* β-Si3N4(0001) slab carrying 6.0 OH and 6.0 NH surface groups per nm², tricarbonyl(trimethylenemethane)ruthenium adsorbed on a full inhibitor layer of bis(dimethylamino)dimethylsilane (bound by SiMe2(NMe2)2 + H* → SiC4H12N* + C2H7N; 2.0 per nm²), less one molecule per cell,, simulation cell cross-section 1.50 nm²: rev-vdW-DF2//r²SCAN+rVV10 (remark: not checked against measurements; the slab has a lower form) energy change on adsorption of the intact molecule (negative if bound) -0.65 eV
* a-HfO2 (6.7 OH/nm²), Hf atom (in C8H25HfN4; bonded to 4 N, and to 2 O of the surface) of reacted Hf(NMe2)4 (turned into C8H25HfN4 (with H from the slab, on Hf and O)), surface concentration Γ = 0.84 nm⁻²: HSE06 ΔSCF on r²SCAN+rVV10 geometries (remark: its lab check passed, but had no case like this; one small patch, and a learned potential made the glass; other products may be lower; less sure for a transition metal in a compound) Hf 4f7/2 core-level shift with respect to the substrate line 0.10 eV
* NiSi [Pnma], MnP-type structure, axes b < a < c, in biaxial tension in (001), equal strains in the plane, free along its normal: r²SCAN initial slope of the equibiaxial stress–strain curve 335 GPa
* gas-phase reaction SiH3(OH) → SiH2(OH) + H: a collision-limit estimate on ωB97M(2)//PBE0-D3(BJ) (remark: not checked against measurements) common logarithm of an upper bound on the high-pressure-limit rate constant in s⁻¹ at 200 °C -26.0, common logarithm of an upper bound on the high-pressure-limit rate constant in s⁻¹ at 300 °C -18.5, common logarithm of an upper bound on the high-pressure-limit rate constant in s⁻¹ at 400 °C -13.2
* bare TiSi2 (C54) (001), reaction RuO4 → Ru* + O* + O* + O* + O* (in which further bonds part too), 1.57 nm² supercell, gas pressure 10 Pa: transition-state theory on optB88-vdW//r²SCAN+rVV10 (remark: r2SCAN+rVV10 missed its lab check on sticking probabilities; a higher saddle may lie on the way; a lower path may exist; other bonds change too; the slab has a lower form) log10 of the reverse rate constant in s⁻¹ at 250 °C -3.6, decadic logarithm of the reaction probability per incident molecule at 250 °C 0.0
* amorphous SiO2/amorphous InGaZnO4 heterostructure, O atom (bonded to 2 Ga at 1.81 to 1.82 Å with an angle of 112°; 1.8 Å from the defect's centre; 3.9 Å into the amorphous InGaZnO4 from the interface) at a Ga vacancy with added H (charge +1; spin moment 1 μB; 2.8 Å into the amorphous InGaZnO4 from the interface) in a stack: r²SCAN ΔSCF on HSE06 geometries (remark: atoms' shifts narrowly missed their lab check; one small model of the interface; the mean of any spin-split line; includes a wider rearrangement of the stack) O 1s BE shift vs. the same atom without the defect -1.13 eV
* C2H4 surface species on a RuAl(100) slab with aluminum termination: detailed balance with unit sticking on r²SCAN+rVV10//rev-vdW-DF2 (remark: the same calculation in rev-vdW-DF2 missed its lab check on binding energies) log10(k_des/s⁻¹) at 200 °C 8.2, log10(k_des/s⁻¹) at 300 °C 9.6, log10(k_des/s⁻¹) at 400 °C 10.6
* Ge (Fd-3m) with Al on 0.781% of the Ge sites (3.4×10²⁰ cm⁻³), periodic array of neutral dopants, at the undoped r2SCAN lattice, no spin-orbit coupling, conduction band edge taken at L: LAK on r²SCAN geometries (remark: not checked against measurements) scattering potential of the dopant for valence band holes (product of cell volume and r.m.s. matrix element, wave vector change 0.48 Å⁻¹, 0.28 eV from the band edge) 42 eV Å³
* Ir(111) surface with a 1/4 ML (2×2) oxygen overlayer in fcc hollow sites, N atom (in C10H28N5Ta; bonded to 2 C and Ta; N-C 1.45 to 1.46 Å, N-Ta 2.01 Å; one of 3 alike) of reacted Ta(NMe2)5 (split into C10H28N5Ta (on Ir and O) and 2 × H (on Ir)), surface concentration Γ = 0.98 nm⁻²: r²SCAN ΔSCF on r²SCAN+rVV10 geometries (remark: its lab check passed, but had no case like this; other products may be lower) N 1s core-level binding energy (CLBE, Fermi-level reference, aligned to one measured peak) 397.75 eV
* homogeneous gas-phase silylation step ScCl3 + SiH4 → Sc(SiH3)Cl2 + HCl: transition-state theory with Eckart tunneling on ωB97M-V//ωB97X-D3(BJ) (remark: not checked against measurements; in ωB97M-V at 300 °C it's limited by the products' separation, so only an upper bound) log10 P_rxn (per collision, T = 100 °C, high-pressure limit) -29.6, log10 P_rxn (per collision, T = 200 °C, high-pressure limit) -23.1, log10 P_rxn (per collision, T = 300 °C, high-pressure limit) -18.9, log10 P_rxn (per collision, T = 400 °C, high-pressure limit) -16.0
* amorphous In-Ga-Zn oxide (In:Ga:Zn = 1:3:6), Zn atom (bonded to 5 O; 3.57 Å from the defect) at an O vacancy (charge 0; the missing O was bonded to 2 Ga and 1 Zn; nearest metals Ga at 1.3 Å, Ga at 1.3 Å, Zn at 3.0 Å, Zn at 3.0 Å and Zn at 3.5 Å): r²SCAN (remark: such values missed their lab check; a learned potential made the glass; includes a lasting rearrangement of the glass) ⁶⁷Zn NMR quadrupolar coupling parameter C_Q -24.9 MHz, η (EFG) 0.60
* amorphous mixed oxide of indium, gallium and zinc in the atomic proportions 2:1:1, Ga atom (bonded to 4 O at 1.85 to 2.00 Å), melt-quench model no. 6, without defects: r²SCAN with semicore states (remark: such values missed their lab check; a learned potential made the glass) ⁷¹Ga quadrupole coupling C_Q (eQV_zz/h) 23.2 MHz
* Si–N bond scission by HF in water for the SiH3–NHSiH3 cluster model of H-rich SiN_x or polysilazane, 3 extra explicit H2O, [etchant] = 1 M, associative pathway: ωB97M-V/SMD//B3LYP-D4 (remark: this method missed its lab check; ωB97M-V's Si-N barriers are far below those from measured etch rates) gas-phase electronic term ΔE‡_gas of the Gibbs energy of activation at 25 °C 37.1 kJ/mol, implicit solvation term in ΔG‡ (25 °C) -33.8 kJ/mol, ZPE part of the Gibbs barrier (25 °C) 10.2 kJ/mol, thermal enthalpy term ΔH‡_therm of the Gibbs energy of activation at 25 °C 1.3 kJ/mol, entropy correction (-TΔS) to the Gibbs activation energy at 25 °C 43.5 kJ/mol
* Ga1 N1, nickel atom occupying a gallium lattice site (NiGa), M_tot = 3 μ_B at q = 0, M_tot = 2 μ_B at q = -1: r²SCAN (remark: such values missed their lab check) 0 K emission peak width (FWHM) for capture of a VBM hole by the -1 charge state 0.39 eV
* Hf2 Si1 [#140], Si_Hf–V_Hf defect complex: RPBE (remark: not checked against measurements) pairing energy (Hf vacancy and Si on Hf's site, energy cost of separating the pair) 0.72 eV
* (001) SnF4 surface, reaction Sn(TMEDA)* + 4 F* → Sn vacancy + SnF4(TMEDA)(g) (TMEDA = tetramethylethylenediamine) at a top Sn atom (originally bonded to 6 F), 1.65 nm^2 surface supercell: r²SCAN+rVV10 (remark: not checked against measurements) E_des of the etch product 3.86 eV
* glassy Si4O5N2, reaction Si-N + H2O → Si-OH + H-N of one molecule with one Si-N bond, one site selected as typical, initial bond length 1.73 Å, attacked Si linked to 2 O and 2 N, leaving-group N to 3 Si at 107° and 129° to the bond being broken: PBE0-D3(BJ) on r²SCAN+rVV10 geometries (remark: a learned potential made the glass; the attacked bond doesn't fully break) calculated E_g(Γ) at the transition state 6.62 eV, calculated Γ-point band gap of the product supercell 6.57 eV
* NaTl-type LiCd [#227]: r²SCAN + Boltzmann transport with electron-phonon scattering (remark: this method missed its lab check) electron-phonon resistivity ρ_e-ph at T = 295 K 8.12 micro-ohm cm, electron mean free path λ at 295 K, from the ρλ product and the phonon-limited resistivity 12.5 nm
* aqueous reaction Si(NH2)2F-NH2 + F⁻ (Si–N cleavage, SiN_x cluster model), 3 additional explicit H₂O, etchant at 1 mol L⁻¹, alternative pathway (associative) rather than the lowest found: r²SCAN-D4/SMD//B3LYP-D4 (remark: this method missed its lab check; ωB97M-V's Si-N barriers are far below those from measured etch rates) Gibbs free energy barrier at 25 °C (largest rise from the reactants or any preceding minimum) 83.0 kJ/mol
* zinc-blende ZnSe [F-43m], interstitial Fe: r²SCAN with HSE06 band edges (remark: a lower state may be missing) zero-phonon transition energy for electron capture by the q = +2 defect 1.47 eV, relaxation energy for electron capture in charge state +2 0.45 eV, free-to-bound emission linewidth at 300 K (electron capture in charge state +2) 0.37 eV
* (211) twin interface in C11b MoSi2: r²SCAN (remark: not checked against measurements) grain boundary energy per unit area 1.551 J m-2, area-normalized excess volume 0.22 Å
* Ge, substitutional tungsten (WGe), neutral charge state, spin moment 2 μ_B, defect density 1×10²⁰ cm⁻³: r²SCAN + T-matrix and Boltzmann transport (remark: this method missed its lab check; leaves out scattering by the defect's spin or reorientation) avg. phonon-defect scattering rate (ΔIFC only, f = 0.5 THz) 0.031 ns⁻¹, avg. phonon-defect scattering rate (ΔIFC only, f = 1 THz) 0.58 ns⁻¹, avg. phonon-defect scattering rate (ΔIFC only, f = 1.5 THz) 4.4 ns⁻¹, avg. phonon-defect scattering rate (ΔIFC only, f = 2 THz) 50 ns⁻¹, avg. phonon-defect scattering rate (ΔIFC only, f = 3 THz) 42 ns⁻¹, avg. phonon-defect scattering rate (ΔIFC only, f = 4 THz) 8.2 ns⁻¹
* polar orthorhombic ZrO2 (space group Pca2_1) with 6.25% of the cations replaced by La and 6.25% by Ta, fully relaxed at zero stress, one Zr28La2Ta2O64 special quasirandom structure, uniform switching path that exchanges the polar and spacer layers: r²SCAN+rVV10 mean anion displacement relative to the cations 0.566 Å, average effective charge carried by an anion during switching -1.97 e
* non-crystalline InGaZnO4, Zn atom (neighbours O at 1.90, 1.91 and 1.98 Å; H at 1.70 Å; nearest metal Ga at 2.94 Å; 1.7 Å from the defect) at an O vacancy holding one H (charge -1; as H on metal; the missing O was bonded to 1 In, 1 Ga and 1 Zn; nearest metals Zn at 2.0 Å, In at 2.1 Å, Ga at 2.2 Å, Ga at 2.6 Å and Ga at 2.9 Å): HSE06 on r²SCAN geometries (remark: such values missed their lab check; a learned potential made the glass; it may ionize in a larger cell; metals trap two of the electrons, and in HSE06 such forms are almost never as stable as charge +1; the sign means little, as η is near 1) ⁶⁷Zn NMR quadrupolar coupling parameter C_Q 16.0 MHz, η (EFG) 0.97
* CHC-covered Mo/N-terminated β-Mo2N(001) surface, cell cross-section 1.08 nm^2: rev-vdW-DF2 (remark: not checked against measurements; the surface itself rearranges; the program warned about an electronic state) average formation energy per adsorbate with respect to CH4 and H2 gases, 11.1 adsorbates/nm² 3.34 eV, average formation energy per adsorbate with respect to CH4 and H2 gases, 12.0 adsorbates/nm² 3.44 eV
* Au1 Sn2 [#61], r2SCAN-relaxed structure, a < b < c: r²SCAN + SOC + Boltzmann transport with a constant mean free path (remark: not checked against measurements) transverse orbital magnetoresistance ratio averaged over three axes for field times mean free path of 100 T nm 6.9 %, transverse orbital magnetoresistance ratio averaged over three axes for field times mean free path of 1000 T nm 130 %, orbital Δρ_∥/ρ_0 averaged over three axes at Bℓ = 100 T·nm 2.4 %, orbital Δρ_∥/ρ_0 averaged over three axes at Bℓ = 1000 T·nm 29 %
* gas-phase reaction Hf(CH3)2Cp2 + Si(NH2)4 → Hf(CH3)(NH2)Cp2 + Si(CH3)(NH2)3, second reactant: a molecular model of an amino group; surface modeled: silicon nitride: transition-state theory with Eckart tunneling on PBE0-D3(BJ)//ωB97X-D3(BJ) (remark: not checked against measurements; another of the model's groups binds in the highest saddle, which may lie too low) log10 k at 100 °C (high-pressure limit, k in cm³ molecule⁻¹ s⁻¹) -30.2, log10 k at 200 °C (high-pressure limit, k in cm³ molecule⁻¹ s⁻¹) -27.4, log10 k at 300 °C (high-pressure limit, k in cm³ molecule⁻¹ s⁻¹) -25.6, log10 k at 400 °C (high-pressure limit, k in cm³ molecule⁻¹ s⁻¹) -24.3
* SiH3N(CH3)2/HfSi(210) adsorption system (Si-terminated surface, crystal axes chosen so that b < c < a): optB88-vdW//rev-vdW-DF2 (remark: the same calculation in rev-vdW-DF2 missed its lab check on binding energies) ΔG of adsorption at 200 °C and a pressure of 10 Pa, harmonic adsorbate model -0.32 eV, ΔG of adsorption at 300 °C and a pressure of 10 Pa, harmonic adsorbate model -0.02 eV, ΔG of adsorption at 400 °C and a pressure of 10 Pa, harmonic adsorbate model 0.27 eV
* (111) slab in vacuum with 5 cation layers cleaved from bulk cubic ZrO2 (space group P-43m), at +3% biaxial strain, bare, held to its symmetry: LDA on r²SCAN+rVV10 geometries (remark: not checked against measurements; keeps its phase only while its symmetry is held) surface energy γ (mean of both faces, relative to the equally strained crystal) 1.57 J m-2, E − E_bulk(monoclinic P21/c, unstrained) 618.1 meV per cation, vacuum level difference between the polar faces (positive minus negative) 0.09 eV
* substitutional Ag on the Ti site in amorphous Ti38B25N37, averaged over sites: PBEsol on r²SCAN geometries (remark: not checked against measurements; a learned potential made the glass; only 1 site gave a value; sites were chosen for an easy hop of the host's atom) energy barrier for hopping into an adjacent Ti vacancy 0.26 eV, difference in vacancy-mediated diffusion activation energy from Ti self-diffusion, taken as barrier difference less vacancy binding energy -0.71 eV
* transition state of the gas-phase reaction CoCp2 + SiH(NH2)3 → CoHCp + Si(NH2)3(cyclo[CHCHCHCHCH]), quartet path; second reactant: a molecular model of a hydride on nitride; surface modeled: silicon nitride: ωB97X-D3(BJ) (remark: another of the model's groups binds in the highest saddle, which may lie too low) integrated spin density on the atoms of reactant 1 2.86
* hydrogen-covered Si(001) with a (2×1) reconstruction, reaction GeH3(g) + H* → GeH4(g) (abstraction by a radical) at a surface Si atom, slab area 2.36 nm² per cell: transition-state theory on RPBE//r²SCAN+rVV10 (remark: r2SCAN+rVV10 missed its lab check on barriers; a barrierless path may exist) log10 of the pseudo-first-order rate constant (s⁻¹) for reaction of a free site with the gas at 1 Torr and 400 °C 2.1, log10 of the pseudo-first-order rate constant (s⁻¹) for reaction of a free site with the gas at 1 Torr and 600 °C 2.5, log10 of the pseudo-first-order rate constant (s⁻¹) for reaction of a free site with the gas at 1 Torr and 800 °C 2.8, log10 of the pseudo-first-order rate constant (s⁻¹) for reaction of a free site with the gas at 1 Torr and 1000 °C 3.0